Computed values

Compound, Space group, Theory, Remark, Highest Γ-point phonon frequency [cm-1]
SbPSe, "Immm, #71", DFT (PBEsol), without LO-TO splitting, 484